Calculations on the (F_O + V_O) complex in zircon-type ZrSiO₄ with PBE0 yield a pair binding energy (F_O (q = +1) + V_O (q = +2) -> (F_O–V_O) (q = +3), energy cost of separating the pair) of 0.33 eV and a pair binding energy (F_O (q = +1) + V_O (q = 0) -> (F_O–V_O) (q = +1), energy cost of separating the pair) of 0.44 eV. Calculations on the (Nb_Sn + V_O) complex in rutile tin dioxide with PBE0 yield a pair binding energy (Nb_Sn (q = +1) + V_O (q = +2) -> (Nb_Sn–V_O) (q = +3), energy cost of separating the pair) of -0.57 eV and a pair binding energy (Nb_Sn (q = +1) + V_O (q = 0) -> (Nb_Sn–V_O) (q = +1), energy cost of separating the pair) of -0.22 eV. Calculations on the (La_Hf + Si_Hf) complex in monoclinic hafnium oxide [P2₁/c, #14] with PBE0 yield a pair binding energy (La_Hf (q = 0) + Si_Hf (q = 0) -> (La_Hf–Si_Hf) (q = 0), energy cost of separating the pair) of 1.32 eV and a pair binding energy (La_Hf (q = -1) + Si_Hf (q = 0) -> (La_Hf–Si_Hf) (q = -1), energy cost of separating the pair) of 0.82 eV. Calculations on the (Be_Ga + Ca_Ga) complex in monoclinic gallium oxide with r²SCAN (remark: the host may rearrange around Be_Ga–Ca_Ga(+1)) yield a pair binding energy (Be_Ga (q = +1) + Ca_Ga (q = 0) -> (Be_Ga–Ca_Ga) (q = +1), energy cost of separating the pair) of 0.74 eV. Calculations on the (C_Al + Si_Al) complex in sapphire (alumina) with HSE (remark: C_Al–Si_Al(-4) can rearrange into a lower defect; C_Al–Si_Al(-4) has rearranged away from the named sites; the host may rearrange around C_Al–Si_Al(-4); C_Al–Si_Al(-4) may not be converged; the host may rearrange around C_Al(-3); some electrons of Si_Al(-3) may be the host's own) yield a pair binding energy (E_F at the CBM, energy cost of separating the pair) of 2.37 eV. Calculations on the (Sc_Hf + Ti_Hf) complex in HZO [Pc, #7] (ordered alloy phase) with HSE yield a pair binding energy (Sc_Hf (q = 0) + Ti_Hf (q = 0) -> (Sc_Hf–Ti_Hf) (q = 0), energy cost of separating the pair) of 0.14 eV, a pair binding energy (Sc_Hf (q = -1) + Ti_Hf (q = 0) -> (Sc_Hf–Ti_Hf) (q = -1), energy cost of separating the pair) of 0.08 eV, a pair binding energy (Sc_Hf (q = -1) + Ti_Hf (q = -1) -> (Sc_Hf–Ti_Hf) (q = -2), energy cost of separating the pair) of -0.12 eV and a pair binding energy (Sc_Hf (q = -1) + Ti_Hf (q = -2) -> (Sc_Hf–Ti_Hf) (q = -3), energy cost of separating the pair) of -0.26 eV. With PBE0, we obtain for Sr on Zr's site next to a vacancy of O in monoclinic ZrO2 [P21/c] (remark: the host may rearrange around Sr_Zr–v_O(+2); the host may rearrange around Sr_Zr(0)) a pair binding energy (Sr_Zr (q = 0) + V_O (q = +2) -> (Sr_Zr–V_O) (q = +2), energy cost of separating the pair) of 0.94 eV. Calculations on the (B_C + V_Si) complex in 4H-silicon carbide [P6₃mc, #186] with r²SCAN (remark: B_C–v_Si can rearrange into a lower defect; v_Si can rearrange into a lower defect) yield a pair binding energy (B_C (q = -1) + V_Si (q = -2) -> (B_C–V_Si) (q = -3), energy cost of separating the pair) of -0.02 eV.